First-principles data

[DFT-PBEsol] diffusion of the pair of substitutional Ta and a vacancy on Si sites along the (112)[1-10] symmetric tilt grain boundary in C11b WSi2 (remark: not checked against measurements; may depend on the cell's width): energy barrier to migration along [1-10] = 3.23 eV, migration barrier along the easiest direction, referenced to bulk = 1.82 eV, migration barrier in the easiest direction minus the bulk's, plus the segregation energy = -1.02 eV
[optB88-vdW//rev-vdW-DF2] MoI₄ adsorbed on (112)-oriented, Si-terminated tetragonal MoSi₂ after prior adsorption of 7.3 H atoms/nm², A = 1.24 nm² (remark: the same calculation in rev-vdW-DF2 missed its lab check on clean surfaces; the surface itself rearranges; the layer rearranges into a higher form than its reference, and a lower one may exist; it may split as it lands; an adsorbed state may be short-lived): E_ads − E_ads(clean surface), positive if weaker = 1.43 eV
[RPBE on rescaled r2SCAN geometries] TaN [P-62m], He at a vacancy trap on the N sublattice, 3 Ta and 1 N around He, counting the energy to form the vacancy, He dissolved from its own gas, removed N placed in a pure N reservoir (remark: not checked against measurements): energy of solution ΔE_sol (ZPE not included) = 6.85 eV, solution energy including r2SCAN zero-point energy = 6.97 eV
[HSE06 on r2SCAN geometries] Ga₂O₃ in the amorphous state, Ga atom (bonded to 4 O; 3.18 Å from the defect) at interstitial H (charge +1; as a hydroxyl; nearest metals Ga at 2.3 Å, Ga at 2.4 Å, Ga at 2.4 Å, Ga at 2.5 Å and Ga at 2.9 Å) (remark: such values missed their lab check; a learned potential made the glass): ⁷¹Ga C_Q = 25.6 MHz